{"compound": "ZrCo2Al", "space_group": "P4/mmm", "system": "P4/mmm order with 33% unlike pairs", "method": "MS0", "remark": "doubtful: it includes the strain energy of another functional's geometry", "configurational energy (Fm3̄m ordering taken as zero) [meV per atom]": 270.6}
{"compound": "HfCo₂Sn", "space_group": "Pm3̄m, No. 221", "method": "MS-B86bl", "remark": "doubtful: it includes the strain energy of another functional's geometry", "configurational energy (Fm3̄m ordering taken as zero) [meV per atom]": 160.5}
{"compound": "YPd₂Bi", "space_group": "P4/mmm, No. 123", "system": "ordering with P4/mmm symmetry, 67% of pairs unlike", "method": "TPSS", "remark": "doubtful: it includes the strain energy of another functional's geometry", "configurational energy (Fm3̄m ordering taken as zero) [meV per atom]": 95.25}
{"compound": "Ba₂LuWO₆", "space_group": "P4/mmm, No. 123", "system": "ordering with P4/mmm symmetry, 33% of pairs unlike", "method": "SevenNet-0 (machine-learned potential)", "configurational energy (Fm3̄m ordering taken as zero) [meV per atom]": 71.49}
{"compound": "Sr₂ZrPdO₆", "space_group": "P4/mmm, No. 123", "system": "ordering with P4/mmm symmetry, 67% of pairs unlike", "method": "PET-OMat-S (machine-learned potential)", "configurational energy (Fm3̄m ordering taken as zero) [meV per atom]": 33.95}
{"compound": "Ca₆SnSiO₂", "space_group": "P4/mmm, No. 123", "system": "ordering with P4/mmm symmetry, 67% of pairs unlike", "method": "LAK", "remark": "doubtful: it includes the strain energy of another functional's geometry", "configurational energy (Fm3̄m ordering taken as zero) [meV per atom]": -3.524}
{"compound": "Ba₂RuNbO₆", "space_group": "P4/mmm, No. 123", "system": "ordering with P4/mmm symmetry, 33% of pairs unlike", "method": "PET-OMat-S (machine-learned potential)", "configurational energy (Fm3̄m ordering taken as zero) [meV per atom]": 38.40}
{"compound": "MgNi2Ga", "space_group": "P42/mmc", "method": "r2SCAN+rVV10", "remark": "doubtful", "configurational energy (Fm3̄m ordering taken as zero) [meV per atom]": 19.83}
{"compound": "VCo₂Ga", "space_group": "P4/mmm, No. 123", "system": "ordering with P4/mmm symmetry, 67% of pairs unlike", "method": "RPA@PBEsol", "remark": "doubtful: it includes the strain energy of another functional's geometry", "configurational energy (Fm3̄m ordering taken as zero) [meV per atom]": 142.7}
{"compound": "HfFe₂Al", "space_group": "P4/mmm, No. 123", "system": "ordering with P4/mmm symmetry, 33% of pairs unlike", "method": "TM", "remark": "doubtful: it includes the strain energy of another functional's geometry", "configurational energy (Fm3̄m ordering taken as zero) [meV per atom]": 71.46}
{"compound": "Ba₂ScBiO₆", "space_group": "P4/mmm, No. 123", "system": "ordering with P4/mmm symmetry, 67% of pairs unlike", "method": "PBEsol", "configurational energy (Fm3̄m ordering taken as zero) [meV per atom]": 36.62}
{"compound": "MgZrNi₂", "space_group": "P4₂/mmc, No. 131", "method": "r2SCAN", "remark": "doubtful", "configurational energy (Fm3̄m ordering taken as zero) [meV per atom]": 65.89}
{"compound": "LiBa₂PtO₆", "space_group": "P4/mmm, No. 123", "system": "ordering with P4/mmm symmetry, 33% of pairs unlike", "method": "PET-OMAD-S (machine-learned potential)", "configurational energy (Fm3̄m ordering taken as zero) [meV per atom]": 276.8}
{"compound": "Ni₂MnSb", "space_group": "Pm3̄m, No. 221", "method": "r2SCAN", "remark": "doubtful: it includes the strain energy of another functional's geometry", "configurational energy (Fm3̄m ordering taken as zero) [meV per atom]": 144.0}
{"compound": "HfAgF₆", "space_group": "P4/mmm, No. 123", "system": "ordering with P4/mmm symmetry, 33% of pairs unlike", "method": "LDA", "remark": "doubtful: it includes the strain energy of another functional's geometry", "configurational energy (Fm3̄m ordering taken as zero) [meV per atom]": 110.4}